Calculated properties

## ZnAl2GeSb4 [I-4, tetragonal], temperature: 300, mass of: Al, mass: 69.7
Boltzmann equation in PET-MAD, on a structure that the potential relaxed and DFT didn't, with Al's mass set to 69.7 results
proportion of lattice thermal conductivity due to intermode tunnelling at 300 K (Boltzmann transport, ML interatomic potential, modified mass for one element): 0.38 %
relative contribution of four-phonon processes to the scattering of heat-carrying modes at 300 K, from the Boltzmann transport equation with a machine-learned potential and one element's atomic mass modified: 17.0 %
κ-weighted median phonon MFP at 300 K with mass substitution on one element (Boltzmann transport, ML force field): 677.2 nm
κ_L along a at 300 K (MLIP + BTE, one element's mass changed): 28.06 W/(m·K)
lattice thermal conductivity along the b axis at 300 K from the Boltzmann transport equation using a machine-learning potential with the atomic mass of one element changed: 28.06 W/(m·K)
c-axis lattice thermal conductivity κ_l at T = 300 K from Boltzmann transport with a machine-learning force field (MLFF) and a modified mass for one atomic species: 25.25 W/(m·K)

## PtHfO4 [Cmmm, orthorhombic], temperature: 300, mass of: Pt, mass: 28.0
Boltzmann equation in PET-MAD, on a structure that the potential relaxed and DFT didn't, with Pt's mass set to 28 results
proportion of lattice thermal conductivity due to intermode tunnelling at 300 K (Boltzmann transport, ML interatomic potential, modified mass for one element): 0.41 %
relative contribution of four-phonon processes to the scattering of heat-carrying modes at 300 K, from the Boltzmann transport equation with a machine-learned potential and one element's atomic mass modified: 4.7 %
κ-weighted median phonon MFP at 300 K with mass substitution on one element (Boltzmann transport, ML force field): 104.7 nm
κ_L along a at 300 K (MLIP + BTE, one element's mass changed): 33.48 W/(m·K)
lattice thermal conductivity along the b axis at 300 K from the Boltzmann transport equation using a machine-learning potential with the atomic mass of one element changed: 22.33 W/(m·K)
c-axis lattice thermal conductivity κ_l at T = 300 K from Boltzmann transport with a machine-learning force field (MLFF) and a modified mass for one atomic species: 59.99 W/(m·K)

## ZnGa2SiSb4 [I-42m, tetragonal], temperature: 300, mass of: Zn, mass: 200.6
Boltzmann equation in PET-MAD, on a structure that the potential relaxed and DFT didn't, with Zn's mass set to 200.6 results
proportion of lattice thermal conductivity due to intermode tunnelling at 300 K (Boltzmann transport, ML interatomic potential, modified mass for one element): 0.71 %
relative contribution of four-phonon processes to the scattering of heat-carrying modes at 300 K, from the Boltzmann transport equation with a machine-learned potential and one element's atomic mass modified: 10.4 %
κ-weighted median phonon MFP at 300 K with mass substitution on one element (Boltzmann transport, ML force field): 392.2 nm
κ_L along a at 300 K (MLIP + BTE, one element's mass changed): 14.07 W/(m·K)
lattice thermal conductivity along the b axis at 300 K from the Boltzmann transport equation using a machine-learning potential with the atomic mass of one element changed: 14.07 W/(m·K)
c-axis lattice thermal conductivity κ_l at T = 300 K from Boltzmann transport with a machine-learning force field (MLFF) and a modified mass for one atomic species: 13.50 W/(m·K)

## half-Heusler TiNiGe [F-43m], temperature: 300, mass of: Ge, mass: 118.7
Boltzmann equation in PET-MAD, on a structure that the potential relaxed and DFT didn't, with Ge's mass set to 118.7 results
proportion of lattice thermal conductivity due to intermode tunnelling at 300 K (Boltzmann transport, ML interatomic potential, modified mass for one element): 0.24 %
relative contribution of four-phonon processes to the scattering of heat-carrying modes at 300 K, from the Boltzmann transport equation with a machine-learned potential and one element's atomic mass modified: 2.7 %
κ-weighted median phonon MFP at 300 K with mass substitution on one element (Boltzmann transport, ML force field): 70.8 nm
κ_L along a at 300 K (MLIP + BTE, one element's mass changed): 20.85 W/(m·K)
lattice thermal conductivity along the b axis at 300 K from the Boltzmann transport equation using a machine-learning potential with the atomic mass of one element changed: 20.85 W/(m·K)
c-axis lattice thermal conductivity κ_l at T = 300 K from Boltzmann transport with a machine-learning force field (MLFF) and a modified mass for one atomic species: 20.85 W/(m·K)

## ZnAlON [R3m, rhombohedral], temperature: 300, grain: 20, mass of: Al, mass: 69.7
Boltzmann equation in PET-MAD, on a structure that the potential relaxed and DFT didn't, with Al's mass set to 69.7 results
proportion of lattice thermal conductivity due to intermode tunnelling at 300 K (Boltzmann transport, ML interatomic potential, modified mass for one element): 0.68 %
relative contribution of four-phonon processes to the scattering of heat-carrying modes at 300 K, from the Boltzmann transport equation with a machine-learned potential and one element's atomic mass modified: 4.8 %
κ-weighted median phonon MFP at 300 K with mass substitution on one element (Boltzmann transport, ML force field): 228.3 nm
κ_L along a at 300 K (MLIP + BTE, one element's mass changed): 69.53 W/(m·K)
lattice thermal conductivity along the b axis at 300 K from the Boltzmann transport equation using a machine-learning potential with the atomic mass of one element changed: 69.53 W/(m·K)
c-axis lattice thermal conductivity κ_l at T = 300 K from Boltzmann transport with a machine-learning force field (MLFF) and a modified mass for one atomic species: 61.33 W/(m·K)

## MgGeN2 (magnesium germanium nitride) [P-4m2, tetragonal], temperature: 300, mass of: Mg, mass: 65.4
Boltzmann equation in PET-MAD, on a structure that the potential relaxed and DFT didn't, with Mg's mass set to 65.4 results
proportion of lattice thermal conductivity due to intermode tunnelling at 300 K (Boltzmann transport, ML interatomic potential, modified mass for one element): 0.00 %
relative contribution of four-phonon processes to the scattering of heat-carrying modes at 300 K, from the Boltzmann transport equation with a machine-learned potential and one element's atomic mass modified: 2.0 %
κ-weighted median phonon MFP at 300 K with mass substitution on one element (Boltzmann transport, ML force field): 163.4 nm
κ_L along a at 300 K (MLIP + BTE, one element's mass changed): 97.66 W/(m·K)
lattice thermal conductivity along the b axis at 300 K from the Boltzmann transport equation using a machine-learning potential with the atomic mass of one element changed: 97.66 W/(m·K)
c-axis lattice thermal conductivity κ_l at T = 300 K from Boltzmann transport with a machine-learning force field (MLFF) and a modified mass for one atomic species: 81.35 W/(m·K)

## CaSi2B2O8 [P-3, trigonal], temperature: 300, mass of: Si, mass: 72.6
Boltzmann equation in PET-MAD, on a structure that the potential relaxed and DFT didn't, with Si's mass set to 72.6 results
proportion of lattice thermal conductivity due to intermode tunnelling at 300 K (Boltzmann transport, ML interatomic potential, modified mass for one element): 1.94 %
relative contribution of four-phonon processes to the scattering of heat-carrying modes at 300 K, from the Boltzmann transport equation with a machine-learned potential and one element's atomic mass modified: 4.6 %
κ-weighted median phonon MFP at 300 K with mass substitution on one element (Boltzmann transport, ML force field): 34.0 nm
κ_L along a at 300 K (MLIP + BTE, one element's mass changed): 15.68 W/(m·K)
lattice thermal conductivity along the b axis at 300 K from the Boltzmann transport equation using a machine-learning potential with the atomic mass of one element changed: 15.68 W/(m·K)
c-axis lattice thermal conductivity κ_l at T = 300 K from Boltzmann transport with a machine-learning force field (MLFF) and a modified mass for one atomic species: 7.63 W/(m·K)

## Li2CuAs [F-43m], temperature: 300, mass of: As, mass: 121.8
Boltzmann equation in PET-MAD, on a structure that the potential relaxed and DFT didn't, with As's mass set to 121.8 results
proportion of lattice thermal conductivity due to intermode tunnelling at 300 K (Boltzmann transport, ML interatomic potential, modified mass for one element): 5.82 %
relative contribution of four-phonon processes to the scattering of heat-carrying modes at 300 K, from the Boltzmann transport equation with a machine-learned potential and one element's atomic mass modified: 31.8 %
κ-weighted median phonon MFP at 300 K with mass substitution on one element (Boltzmann transport, ML force field): 11.2 nm
κ_L along a at 300 K (MLIP + BTE, one element's mass changed): 4.42 W/(m·K)
lattice thermal conductivity along the b axis at 300 K from the Boltzmann transport equation using a machine-learning potential with the atomic mass of one element changed: 4.42 W/(m·K)
c-axis lattice thermal conductivity κ_l at T = 300 K from Boltzmann transport with a machine-learning force field (MLFF) and a modified mass for one atomic species: 4.42 W/(m·K)